RuO(tmm) adsorbed on Ru(0001), tmm: trimethylenemethane by rev-vdW-DF2 (remark: this method missed its lab check) -> E_form using solid Ru and CH₄, H₂O and H₂ gases as references 3.29 eV